Calculations on a substitutional lithium impurity at the platinum site (LiPt) in tetragonal Pt₂Si [I4/mmm, no. 139] (1 in 32) with MACE-MPA-0 (machine-learned potential) (remark: doubtful) yield a ΔE_sub of 0.46 eV.

Calculations on a substitutional germanium impurity at the indium site (GeIn) in tetragonal Mg₂AgInTe₄ [I4̄2m, no. 121] (1 in 4) with PET-OMat-S (machine-learned potential) yield a ΔE_sub of 1.21 eV.

With LDA, we obtain for Sn substituting for Zr in 1T-ZrTe2 [P-3m1] (1 in 9) (remark: doubtful: it includes the strain energy of another functional's geometry) a ΔE_sub of 2.94 eV.

Calculations on a substitutional potassium impurity at the barium site (KBa) in tetragonal Ba₂ZnAl₇ [P4̄m2, no. 115] (1 in 8) with HSE06 (remark: doubtful: it includes the strain energy of another functional's geometry) yield a ΔE_sub of 1.85 eV.

With PBEsol+D3, we obtain for Pb substituting for Al in SrAl2P2 [P63/mmc] (1 in 12) (remark: doubtful: it includes the strain energy of another functional's geometry) a ΔE_sub of 1.43 eV.

Calculations on Al substituting for Sn in Cd2HfSnO6 [R3] (1 in 4) with optPBE-vdW (remark: doubtful: it includes the strain energy of another functional's geometry) yield a ΔE_sub of -1.48 eV.

With r²SCAN+SOC, we obtain for a substitutional tantalum impurity at the calcium site (TaCa) in orthorhombic CaPd₂Sb [Pnma, no. 62] (1 in 8) (remark: doubtful: it includes the strain energy of another functional's geometry) a ΔE_sub of 3.12 eV.

With r2SCAN, we obtain for Co substituting for Pt (next to 4 Al, 4 Ni and 4 Pt) in Pt4Ni3Al2 [C2/m] (1 in 16) (remark: doubtful: the cells may be in different spin or electronic states, so their differences needn't come from the stated change) a ΔE_sub of 0.40 eV.

Calculations on a substitutional vanadium impurity at the silicon site in hexagonal WSi₂ (1 in 18) with r²SCAN+D3(BJ) yield a ΔE_sub of 0.91 eV.

Calculations on a substitutional sulfur impurity at the selenium site (SSe) in chalcopyrite CuBSe₂ (1 in 16) with PET-OMat-S (machine-learned potential) yield a ΔE_sub of -0.41 eV.

Calculations on a substitutional strontium impurity at the barium site (SrBa) in orthorhombic Ba₂CaF₆ [Immm, no. 71] (1 in 8) with r²SCAN+D3(BJ)-ATM yield a ΔE_sub of -0.19 eV.

Calculations on Li substituting for Al (6-fold site) in δ-Al3Ni2 [P-3m1] (1 in 18) with r²SCAN+rVV10 yield a ΔE_sub of 1.66 eV.

Calculations on a substitutional zinc impurity at the gallium site (ZnGa) in orthorhombic Ba₂Pt₅Ga₄ [Fmmm, no. 69] (1 in 12) with r2SCAN yield a ΔE_sub of 0.31 eV.

Calculations on a substitutional niobium impurity at the vanadium site (Nb_V) in tetragonal VSiSb [P4/nmm, no. 129] (1 in 8) with PBEsol yield a ΔE_sub of -0.25 eV.

With r²SCAN+D3(BJ), we obtain for a substitutional yttrium impurity at the bismuth site (YBi) in hexagonal Bi₂Si₃O₉ [P6₃/m, no. 176] (1 in 4) a ΔE_sub of -6.07 eV.

With BEEF-vdW, we obtain for a substitutional bromine impurity at the oxygen site (BrO) in rutile SnO₂ (1 in 16) (remark: doubtful: it includes the strain energy of another functional's geometry) a ΔE_sub of 4.28 eV.